- parallel-plate capacitor of wurtzite-type Al₀.₆₇Sc₀.₃₃N(0001) with both Pt(111) plates grounded, 8 cation planes thick, ordered alloy with zigzag chains of the rarer cation, fcc Pt strained to fit the film, abrupt single-domain model, polarized from bottom to top, with one N vacancy in the layer of cation plane 3 from the bottom, one per 55 Å², neutral cell, planes counted from the interface that the polarization points away from: r²SCAN+rVV10 (remark: not checked against measurements) cation–anion polar displacement along the film normal in cation plane 1 0.36 Å, cation–anion polar displacement along the film normal in cation plane 2 0.42 Å, cation–anion polar displacement along the film normal in cation plane 3 0.48 Å, cation–anion polar displacement along the film normal in cation plane 4 0.53 Å, cation–anion polar displacement along the film normal in cation plane 5 0.54 Å, cation–anion polar displacement along the film normal in cation plane 6 0.53 Å